Simulation summary

Calculations on rock-salt InP (Fm$\bar{3}$m, cubic) with r2SCAN, from the Fermi surface yield an average unscreened plasma frequency of 6.28 eV.
Calculations on cubic TiW$_3$N$_4$ (Pm$\bar{3}$m, cubic) with r2SCAN, from the Fermi surface yield an average unscreened plasma frequency of 8.39 eV.
With r2SCAN+rVV10, from the Fermi surface, we obtain for monoclinic NaW$_3$Te$_3$ (C2/m, monoclinic) an average unscreened plasma frequency of 1.72 eV.
With r2SCAN, from the Fermi surface, we obtain for rhombohedral CaTi$_3$N$_4$ (R$\bar{3}$m, rhombohedral) an average unscreened plasma frequency of 3.78 eV.
Calculations on L10 CoNi (P4/mmm, tetragonal) with r2SCAN, from the Fermi surface yield an average unscreened plasma frequency of 7.44 eV.
With r2SCAN, from the Fermi surface, we obtain for orthorhombic LiY$_2$O$_3$ (Immm, orthorhombic) an average unscreened plasma frequency of 3.59 eV.
Calculations on rhombohedral CaBi$_3$O$_6$ (R$\bar{3}$, rhombohedral) with r2SCAN, from the Fermi surface yield an average unscreened plasma frequency of 2.72 eV.
Calculations on monoclinic Hf$_3$Zr$_2$C$_2$ (P2$_1$/m, monoclinic) with r2SCAN, from the Fermi surface yield an average unscreened plasma frequency of 2.43 eV.
With r2SCAN, from the Fermi surface, we obtain for orthorhombic Ti$_3$NiN (Cmcm, orthorhombic) an average unscreened plasma frequency of 3.08 eV.
With r2SCAN+rVV10, from the Fermi surface, we obtain for tetragonal GaSn$_2$Ge$_2$ (I$\bar{4}$, tetragonal) an average unscreened plasma frequency of 4.14 eV.
With r2SCAN, from the Fermi surface, we obtain for rhombohedral MoHS (R3m, rhombohedral) an average unscreened plasma frequency of 3.84 eV.
With r2SCAN, from the Fermi surface, we obtain for cubic Sc$_3$TiN$_4$ (Pm$\bar{3}$m, cubic) an average unscreened plasma frequency of 4.40 eV.
With r2SCAN+rVV10, from the Fermi surface, we obtain for Li2IrF (P63/mmc) an average unscreened plasma frequency of 5.74 eV.
Calculations on Er7Ga2Si6 (Immm) with r2SCAN+rVV10, from the Fermi surface yield an average unscreened plasma frequency of 3.18 eV.
With r2SCAN+rVV10, from the Fermi surface, we obtain for Nb3O5F4 (P1) an average unscreened plasma frequency of 2.68 eV.
Calculations on Ta5ZnGe2 (I4/mcm) with r2SCAN, from the Fermi surface yield an average unscreened plasma frequency of 3.15 eV.
Calculations on orthorhombic LaTe$_3$ (Cmcm, orthorhombic) with r2SCAN+rVV10, from the Fermi surface yield an average unscreened plasma frequency of 5.77 eV.
With r2SCAN+rVV10, from the Fermi surface, we obtain for rhombohedral Sb$_2$O$_3$F$_3$ (R32, rhombohedral) an average unscreened plasma frequency of 3.42 eV.
Calculations on Ti$_4$GaC$_3$ MAX phase with r2SCAN, from the Fermi surface yield an average unscreened plasma frequency of 3.13 eV.
With r2SCAN, from the Fermi surface, we obtain for Zr4O7F (P-43m) an average unscreened plasma frequency of 1.68 eV.
Calculations on Zr5Cl4 (P-3m1) with r2SCAN, from the Fermi surface yield an average unscreened plasma frequency of 2.15 eV.
With r2SCAN+rVV10, from the Fermi surface, we obtain for rhombohedral ZnGaAl$_2$ (R3m, rhombohedral) an average unscreened plasma frequency of 9.00 eV.
Calculations on orthorhombic RhTe$_2$ (Pnma, orthorhombic) with PBEsol, from the Fermi surface yield an average unscreened plasma frequency of 2.33 eV.
Calculations on cubic Rh$_2$Si (Fm$\bar{3}$m, cubic) with r2SCAN, from the Fermi surface yield an average unscreened plasma frequency of 7.89 eV.